According to r²SCAN, Pb2BeTeO6 (Fm-3m) has an electronic dielectric constant of 5.52, a lowest optical phonon frequency at Γ of -250 cm-1 and a highest zone-centre phonon wavenumber with the longitudinal-optical (LO) correction of 714 cm-1.